DFT results

perovskite (SrHfO3)_8 cell with Mg occupying 1 and W occupying 1 of the Hf positions, stress-free P-1 cell, most stable atomic arrangement found
functional: r2SCAN+rVV10
remark: not checked against measurements
effective coordination number of Hf: 6
max. Hf displacement from ideal site: 0.00 angstrom
mean bond distance around W: 1.925 angstrom
minimum first-shell bond length R_min of W: 1.885 angstrom
effective coordination number of W: 5.9
max. W displacement from ideal site: 0.00 angstrom

α-cristobalite SiO2 (101) with silanol number α_OH = 4.9 nm⁻² (single silanols), O atom (in C2H6AlO; bonded to C and Al; accepting an H bond from O) of the adsorbed product of the step O-AlMe2* + N2O → O-AlMe(OMe)* + N2 (earlier: AlMe3 monomer binds at O-H and loses Me as CH4), adsorbate coverage of 0.61 per nm²
functional: r2SCAN on r2SCAN+rVV10 geometries
remark: the product may have lower forms
Bader atomic charge q(O) in the electronic ground state: -1.37 e
final-state Bader charge of O, including the core-hole charge: -0.76 e
Bader electrons gained by the adsorbate upon core-hole creation (overestimates the charge transfer): 0.12

zinc oxide (ZnO), Au on the Zn site, lowest-energy configuration for each charge state
functional: DD-r2SCAN
remark: not checked against measurements
minimum principal component of the elastic dipole tensor, charge state -1, Fermi level at the valence band maximum (positive for expansion): 7.5 eV
middle principal elastic dipole moment at charge -1, Fermi level at VBM (sign convention: positive expands the crystal): 8.3 eV
maximum eigenvalue of the elastic dipole tensor P_ij for q = -1 and E_F = E_VBM (positive = expansive): 9.6 eV

ZrO2 in non-crystalline form, one triplet O2 molecule, at one cell's bottleneck, in a ring of 4 Zr and 4 O atoms, centred 1.43 Å from the nearest atom of the undisturbed glass, closest contact O to O 2.07 Å
functional: PBE0-D3(BJ) on r2SCAN+rVV10 geometries
remark: not checked against measurements; a learned potential made the glass; the search can miss sites where the gas takes an electron or reacts; for the intact gas, which may also react with the glass; the gas is partly an ion, which semilocal DFT favours; some of the gas's spin passes to the glass; a lower path may be missing
permeation barrier (highest point on the lowest-barrier path through the glass, relative to the free gas): 4.41 eV
migration energy E_m (deepest site to the peak of the lowest-barrier path across the glass): 3.32 eV